{"compound": "CoSiTe", "space_group": "#61", "method": "r2SCAN+rVV10", "D_calc [g/cm^3]": 7.13, "energy relative to competing phases [meV per atom]": 154, "cohesive energy (E_coh) [eV/atom]": 4.29}
{"compound": "Na4PtO2(OH)2", "space_group": "#65", "method": "r2SCAN+rVV10", "D_calc [g/cm^3]": 4.31, "cohesive energy (E_coh) [eV/atom]": 3.73}
{"compound": "In8Te12S3", "space_group": "#15", "method": "r2SCAN+rVV10", "D_calc [g/cm^3]": 5.69, "energy relative to competing phases [meV per atom]": -12, "cohesive energy (E_coh) [eV/atom]": 3.09}
{"compound": "P28S5", "space_group": "Pc", "method": "r2SCAN+rVV10", "D_calc [g/cm^3]": 2.39, "energy relative to competing phases [meV per atom]": 41, "cohesive energy (E_coh) [eV/atom]": 3.49}
{"compound": "CeV2O7", "space_group": "#205", "method": "r2SCAN+U", "D_calc [g/cm^3]": 2.95, "energy relative to competing phases [meV per atom]": 13}
{"compound": "Ca3V2O8", "space_group": "C2/m", "method": "r2SCAN+U", "D_calc [g/cm^3]": 3.45, "energy relative to competing phases [meV per atom]": 0, "observed": "Ca3V2O8 (II, trigonal, R3c): density = 3.172 g/cm³"}
{"compound": "Cr5Si3", "space_group": "#140", "system": "without spin polarization", "method": "r²SCAN", "D_calc [g/cm^3]": 6.21, "cohesive energy (E_coh) [eV/atom]": 4.06, "D(EF) [per eV per atom]": 0.825, "observed": "Cr5Si3 (tetragonal, I4/mcm): density = 5.84 g/cm³"}
{"compound": "Si15C17", "space_group": "#111", "method": "r²SCAN", "D_calc [g/cm^3]": 3.24, "energy relative to competing phases [meV per atom]": 99, "cohesive energy (E_coh) [eV/atom]": 6.41}
{"compound": "ZrAu3", "space_group": "Pmmn", "method": "r²SCAN", "D_calc [g/cm^3]": 15.51, "energy relative to competing phases [meV per atom]": -19, "cohesive energy (E_coh) [eV/atom]": 4.54, "D(EF) [per eV per atom]": 0.49}
{"compound": "AgBi16Zr15O56", "space_group": "#1", "method": "r²SCAN", "D_calc [g/cm^3]": 7.25, "energy relative to competing phases [meV per atom]": 44, "cohesive energy (E_coh) [eV/atom]": 5.69}
{"compound": "Y2Bi12HfOsO24", "space_group": "#148", "method": "r²SCAN", "D_calc [g/cm^3]": 8.41, "energy relative to competing phases [meV per atom]": 108, "cohesive energy (E_coh) [eV/atom]": 4.63}
{"compound": "V2(OH)2C", "space_group": "#12", "method": "r2SCAN+D4", "D_calc [g/cm^3]": 4.33}